r²SCAN-L run on Ti2WP2 (space group P4/mbm) finished: V/N = 14.2 A^3/atom
PET-OMAD-S (machine-learned potential) run on ordered CdS0.25Te0.75 (space group No. 8) finished: V/N = 31.7 A^3/atom
r²SCAN+SOC run on ordered BaAgCuSe1.5S0.5 (space group No. 8) finished: V/N = 23.9 A^3/atom
OFR2 run on Cu2Mg4Ni (space group No. 166), neutral magnesium-on-nickel antisite defect, 28-atom simulation cell finished: density of states within about 0.4 eV of the Fermi energy = 0.361 states/eV per atom
MEAM (force field) run on Cu4Ni3 (space group No. 12) (remark: without LO-TO splitting) finished: highest optical phonon frequency at Γ = 280 1/cm
MACE-MPA-0 (machine-learned potential) run on (110)-oriented Ru5TaTi4 surface (space group No. 123), film thickness 4.3 Å finished: surface energy γ = 2.20 J m⁻²
r2SCAN meta-GGA run on Al4As2NP (space group No. 25), oxygen at the nitrogen position, sublattice concentration 1/4 finished: unit-cell edge length a = 3.828 Å, unit-cell edge length b = 7.571 Å, lattice parameter c = 5.176 Å, mean dopant-site bond length (CN = 4) = 2.225 Å, relative change in mean atomic volume = 1.399 %
DFT (PBEsol) run on (001)-oriented AuSr2 surface (space group No. 58), film thickness 4.5 Å finished: WF = 2.87 eV
HISS+SOC run on (100)-oriented ordered InAs0.2Sb0.8 surface (space group No. 82), film thickness 20.3 Å finished: VBM depth below vacuum = 4.52 eV
AM05 run on Rh4CoNi5 (space group C2/m), (100) surface, 19.1 Å film finished: WF = 4.42 eV
r²SCAN+D3(BJ)-ATM run on Ag6Ca2Zn (space group No. 164) finished: formation energy = -0.19 eV/atom
r2SCAN meta-GGA run on Nb2MoAlC2 (space group P3m1), neutral C vacancy (site 4 of 4), 48-atom cell finished: density of states within about 0.4 eV of the Fermi energy = 0.392 states/eV per atom